Calculated properties

The densely packed step exposing a triangular microfacet (step B) on the (111) facet of cubic Co (Fm-3m, cubic) (no reconstruction, monolayer-high, from the (553) vicinal surface with 9.2 Å wide terraces) was studied in PBEsol (remark: such dipoles came out smaller than the few measured ones), where its step dipole per period along the edge (positive values lower the work function) equals 0.225 D.

Step B, running along a close-packed row and exposing a triangular microfacet, on the titanium-terminated (111) surface of cubic TiN (Fm-3m, cubic) (unreconstructed monolayer-high step on vicinal (332) with 13.8 Å wide terraces, second most favorable edge termination in PBEsol at the midpoint of the chemical potential range, 2-fold Ti as its least coordinated atom, N-deficient by 0.33 atoms per step repeat compared with bulk plus terraces) was studied in RPBE on rescaled PBEsol geometries (remark: such dipoles came out smaller than the few measured ones), where its step dipole per period along the edge (positive values lower the work function) equals 0.514 D.